Simulation summary

Gd4Ru6O19 (I23) by DFT (r2SCAN) -> Gd RMS displacement per axis at 298 K 0.088 Å, Ru RMS displacement per axis at 298 K 0.056 Å, O RMS displacement per axis at 298 K 0.080 Å